| formula | space group | case | theory | remark | electronic DOS in a window of about ±0.4 eV centered on the Fermi energy [states/eV per atom] |
|---|---|---|---|---|---|
| Ni$_4$Ru | #87 | neutral carbon interstitial defect (C$_{\mathrm{i}}$), 30-atom cell | AM05 | doubtful: the average over energy may be far from the value at the Fermi level itself, and can even change the other way | 1.506 |
| Ga$_2$Mo$_2$C | #194 | - | r2SCAN+D3(BJ)-ATM | - | 0.396 |